Computed values

- grain boundary diffusion of H along the Σ5 (210)[001] symmetric tilt grain boundary in fcc Cu: RPBE (remark: the same calculation in r2SCAN missed its lab check) activation energy including any defect formation (along [001]) 0.15 eV, activation energy including any defect formation (along [1-20]) 0.29 eV, activation energy in the easiest direction minus the bulk's -0.16 eV, activation energy in the easiest direction minus the bulk's, plus the segregation energy -0.38 eV